{"formula": "Zr-doped Σ7 (321)[-111] symmetric tilt grain boundary in bcc Mo", "case": "substituting on the most compressed Mo site, one solute atom per 0.93 nm²", "xc": "r2SCAN", "remark": "this method missed its lab check", "E_seg relative to a substitutional site in bulk Mo (negative if bound) [eV]": 0.37}